Computed values

ordered Mg0.2Hg0.8Se (I-4m2, no. 119) by HSE06 with spin–orbit coupling → undoped carriers of each sign (300 K) 4.3e+15 per cm³, undoped carriers of each sign (600 K) 3.3e+17 per cm³, undoped carriers of each sign (900 K) 1.9e+18 per cm³
cesium bismuthide (Fm-3m, no. 225) by r2SCAN with spin–orbit coupling (remark: The undoped crystal's own electrons and holes change the coefficient by 10 μV/K or more up to 10¹⁸ per cm³ at 600 K and up to 10¹⁹ at 900 K, and the second set's often at heavier doping and lower temperature too. Those values, of which some even have their sign reversed, hang on the gap, and on giving electrons and holes the same relaxation time. r2SCAN usually makes a gap too narrow. HSE06 gives these bands a gap of 0.54 eV) → undoped carriers of each sign (600 K) 9e+16 per cm³, undoped carriers of each sign (900 K) 1.3e+18 per cm³
suredaite (PbSnS3) by r2SCAN with spin–orbit coupling (remark: The undoped crystal's own electrons and holes change the coefficient by 10 μV/K or more up to 10¹⁸ per cm³ at 900 K, and the second set's often at heavier doping and lower temperature too. Those values hang on the gap, and on giving electrons and holes the same relaxation time. r2SCAN usually makes a gap too narrow. HSE06 gives these bands a gap of 1.56 eV) → undoped carriers of each sign (600 K) 1.5e+15 per cm³, undoped carriers of each sign (900 K) 1.3e+17 per cm³
TiRuSi (Pnma) by r2SCAN with spin–orbit coupling (remark: The undoped crystal's own electrons and holes change the coefficient by 10 μV/K or more up to 10²¹ per cm³ at 300 K, up to 10²¹ at 600 K and up to 10²¹ at 900 K, and the second set's often at heavier doping and lower temperature too. Those values, of which some even have their sign reversed, hang on the overlap, and on giving electrons and holes the same relaxation time. HSE06 gives these bands no gap) → undoped carriers of each sign (300 K) 6.2e+20 per cm³, undoped carriers of each sign (600 K) 8.2e+20 per cm³, undoped carriers of each sign (900 K) 1.2e+21 per cm³
cubic barium disilicide by r2SCAN with spin–orbit coupling (remark: The undoped crystal's own electrons and holes change the coefficient by 10 μV/K or more up to 10¹⁸ per cm³ at 300 K, up to 10²⁰ at 600 K and up to 10²⁰ at 900 K, and the second set's often at heavier doping and lower temperature too. Those values hang on the gap, and on giving electrons and holes the same relaxation time. r2SCAN usually makes a gap too narrow. HSE06 gives these bands a gap of 0.36 eV) → undoped carriers of each sign (300 K) 1.4e+18 per cm³, undoped carriers of each sign (600 K) 2.5e+19 per cm³, undoped carriers of each sign (900 K) 9e+19 per cm³
InSe3 (P1) by r2SCAN with spin–orbit coupling (remark: The undoped crystal's own electrons and holes change the coefficient by 10 μV/K or more up to 10¹⁹ per cm³ at 900 K, and the second set's often at heavier doping and lower temperature too. Those values, of which some even have their sign reversed, hang on the gap, and on giving electrons and holes the same relaxation time. r2SCAN usually makes a gap too narrow. HSE06 gives these bands a gap of 1.40 eV) → undoped carriers of each sign (600 K) 2.5e+16 per cm³, undoped carriers of each sign (900 K) 8.6e+17 per cm³
SiAs4Se8 (F-43m, no. 216) by HSE06 with spin–orbit coupling → undoped carriers of each sign (600 K) 5.4e+15 per cm³, undoped carriers of each sign (900 K) 2.6e+17 per cm³
AgBi2Se3Cl (P2_1/m, no. 11) by HSE06 with spin–orbit coupling → undoped carriers of each sign (600 K) 3.5e+16 per cm³, undoped carriers of each sign (900 K) 1.1e+18 per cm³